crystal; space group; method; theoretical band-gap energy [eV]
C5A3; Cmc21; HSE06; 5.99